First-principles data

Task: estimate the SCAN result for MgZnSe2 (space group No. 166) (under 1.5 GPa).
Answer: calculated band gap 0.83 eV

Q: What does r2SCAN give for ZrHfCN (space group No. 8) ((010) plane strained biaxially by +3%)?
A: The lattice constant a is 11.14 Å, the length of lattice vector b is 3.216 Å, the cell parameter along the c axis is 5.819 Å, the calculated density is 9.568 g cm⁻³, the average nearest-neighbor distance ⟨dNN⟩ is 2.310 Å and the minimum first-shell distance around Zr is 2.307 Å.

Task: estimate the PBE result for a 2D form of HfNbS4 (biaxially strained in plane by +1%).
Answer: work function Φ 5.42 eV

Task: estimate the PBE+D3(BJ) result for ZrHf2S4Se2 (space group No. 156) ((0001) plane strained biaxially by -1%).
Answer: V/N 22.1 Å^3/atom

Task: estimate the WC result for Ti2PtPdSi4 (space group No. 6) ((100) plane strained biaxially by -2.4%).
Answer: DOS within ~0.2 eV of EF 0.394 states/eV per atom, E(ε) − E(0) 9.871 meV per atom and average in-plane stress (σxx + σyy)/2 (tensile > 0) -3.846 GPa

Task: estimate the LDA result for WTiIr2Co4 (space group No. 38).
Answer: calculated band gap 0.00 eV

Q: What does PBEsol give for AgLiTa2O6 (space group No. 65) (cell parameters taken from NaLiTa2O6)?
A: The directionally averaged hole effective mass (harmonic mean) is 0.820 m_0.

Task: estimate the LDA result for a 2D form of lead monosulfide.
Answer: E_vac − E_VBM 4.64 eV

Q: What does r2SCAN give for Sr2CaRu3O9 (space group No. 123)?
A: The ΔEf is -2.00 eV atom⁻¹.

Task: estimate the PBE result for MgZnO2 (space group No. 8) (-1.5% [100] uniaxial strain).
Answer: calculated band gap 1.89 eV
When Mg0.5Zn0.5O (alloy) is measured, the band gap is 4.5 eV (film).

Q: What does PBEsol give for CdZnTe2 (space group No. 156) (+1.6% biaxial strain parallel to (0001), zero out-of-plane strain)?
A: The directionally averaged hole effective mass (harmonic mean) is 0.184 m_0, the E(ε) − E(0) is 4.471 meV per atom and the average in-plane stress (σxx + σyy)/2 (tensile > 0) is 1.521 GPa.

Q: What does PBE+D3(BJ) give for WVS4 (space group P-6m2)?
A: The net magnetization is 0.12 μ_B/atom.